Calculated properties

Crystal  Case  Theory  Remark  Bader charge of the Al atom [e]  Total Bader charge of the ligands [e]  Outward displacement of the Al atom [Å]  Length of the Al atom's shortest bond to the surface [Å]  Number of the Al atom's remaining bonds to the surface
amorphous Al2O3 film surface carrying 7.2 fluorine atoms per nm²  top Al atom (originally bonded to 2 O and 2 F) carrying 2 hfac (the surface has 2 F fewer), 1.11 nm² slab cell  r2SCAN+rVV10  a state may be metastable; crowded by its periodic images; one patch of a glass that a learned potential made; the surface is metastable, as it has a lower form  2.62  -1.79  0.60  1.83  3
α-AlF3(01-12) at its fivefold site  top Al atom (originally bonded to 5 F) carrying 1 NMe3, 1.92 nm² cell  r2SCAN+rVV10  -  2.64  0.08  0.40  1.78  5